mBEEF run on SrCu₅ (F4̄3m), in the SrAu₅ lattice (remark: doubtful: the cell isn't fully relaxed) finished: DOS within ~0.2 eV of E_F = 0.463 states/eV per atom